DFT results

LAK on r²SCAN geometries run on In-Ga-O in the amorphous phase (In:Ga at. ratio 2:1), O atom (bonded to 4 In; 3.28 Å from the defect) at an O vacancy (charge +2; the missing O was bonded to 2 In and 1 Ga; nearest metals Ga at 2.0 Å, In at 2.2 Å, In at 2.6 Å, In at 3.0 Å and Ga at 3.4 Å) (remark: such values missed their lab check; a learned potential made the glass) finished: C_Q(¹⁷O) = 2.04 MHz
r²SCAN+rVV10 run on H-adsorbed β-Si₃N₄(10-10) (6.0 atoms/nm² added to the pristine surface), 1.32 nm² slab cell (remark: a rebuilt layer, which a real surface needn't reach) finished: change in vacuum level on surface modification, aligned to the potential in the slab interior = -1.07 eV
HISS run on w-AlN, Pt substituting for Al (PtAl), M_tot = 2 μ_B at q = +1, M_tot = 3 μ_B at q = 0 finished: generalised configuration coordinate offset ΔQ between the +1 and 0 charge states = 3.12 amu^½ Å, largest atomic displacement between the +1 and 0 charge states = 0.26 Å
PBE0-D3(BJ)//ωB97X-D3(BJ) run on gas-phase ligand exchange NiCl2 + Si(CH3)3(N(CH3)2) → Ni(N(CH3)2)Cl + SiCl(CH3)3 (remark: not checked against measurements) finished: ΔH‡(298 K) relative to separated reactants on the triplet surface = 18.9 kJ mol⁻¹
BEEF-vdW on rev-vdW-DF2 geometries run on α-Al₂O₃ (surface orientation (1-102), no adsorbates), ordered monolayer of the phosphonic acid C12H27O3P (R-PO(OH)2 → RPO3H* + H*, R = dodecyl, H* on a surface anion) (remark: not checked against measurements; a small difference, which magnifies errors; at one density or more, protons moved, so the layer isn't quite the equation's product) finished: incremental reaction energy per added molecule (2.74 → 4.11 nm⁻², negative if exothermic) = -3.9 eV
rev-vdW-DF2 run on H2 adsorbed on Ru(10-15) precovered with 3.0 tmm per nm², 1.35 nm² cell, tmm: trimethylenemethane (remark: the search may have missed a lower arrangement of the layer) finished: net adsorbate charge (Bader partitioning of the electron density) = -0.07 e, adsorption-induced work function shift Δφ = 0.02 eV, ω_max of the adsorbate (harmonic) = 2190 cm⁻¹
r²SCAN-D4/SMD//B3LYP-D4 run on aqueous-phase Si–O bond scission by H₃PO₄ + H₃O⁺ in the SiO₂ model cluster Si(OSiH₃)F₂-OSiH₃, 3 additional explicit water molecules, 1 M preassociated etchant, associative pathway (remark: this method missed its lab check; the change with temperature is unreliable) finished: log10 k (Eyring, per bond, k in s⁻¹, 80 °C, 1 M preassociated etchant) = 0.6, log10 k (Eyring, per bond, k in s⁻¹, 160 °C, 1 M preassociated etchant) = 0.9
r²SCAN run on Au in Fm-3m, free-standing 5 nm thick (111) film, 21 atomic layers finished: relaxed d_1,2 (top layer = 1) = 2.415 Å, relaxed d_2,3 (top layer = 1) = 2.365 Å, relaxed d_3,4 (top layer = 1) = 2.368 Å
rev-vdW-DF2 run on CHC(a) → CH(a) + C(a) on the iridium (100) surface (remark: this method missed its lab check) finished: barrier height from the adsorbed reactant to the transition state = 1.35 eV
r²SCAN+rVV10//rev-vdW-DF2 run on CH3N(CH3)CH2C(CH3)O adsorbed on Al/Cu-terminated η2-CuAl(001) (axes b < c < a) (remark: the same calculation in rev-vdW-DF2 missed its lab check) finished: surface binding energy of the adsorbate, Eb (negative if bound) = -2.95 eV, E_f (vs. CH₄(g), H₂O(g), NH₃(g), H₂(g)) = 3.16 eV
ωB97M-V/SMD//B3LYP-D4 with no outer waters run on aqueous [Ti(C6H13NO3)(OH)2], distorted octahedral, singlet, ligand bound by 2 alcohol O, 1 alcohol OH and 1 amine N, protonated at coordinated alcohol O; ligand, in any protonation state: triethanolamine finished: orbital energy of the HOMO = -9.681 eV, LUMO level (possibly a diffuse orbital) = 0.747 eV, continuum-model energy of solvation = -120.8 kJ mol⁻¹, total dipole μ_tot = 13.34 D
RPBE ΔSCF on r²SCAN+rVV10 geometries run on clean NiSi(010) slab (Miller indices referred to the Pnma cell with b shortest), Cl atom (bonded to Ta; Cl-Ta 2.27 Å) of intact adsorbed TaCl5, coverage 0.89 × 10¹⁴ cm⁻² (remark: not checked against measurements; the thin slab distorts; the surface is metastable, as it has a lower form; at best metastable, as a reacted form is lower) finished: ΔEB(Cl 2p3/2) + Φ(adsorbate-free surface), relative to the average over 5 Cl bonded to Ta in gaseous TaCl₅ = -2.38 eV